Calculated properties

Crystal & Space group & Case & Theory & Remark & Classical capture barrier from the configuration-coordinate curves (electron capture at charge +2) [eV] \\
\hline
wurtzite GaN & P63mc & F on N's site next to Mn on Ga's site, net spin 4 μB at charge +2 and 5 μB at charge +1 & DFT (r2SCAN) & from an extrapolated curve; such barriers missed their lab check, and real ones can be far lower & 0.47 \\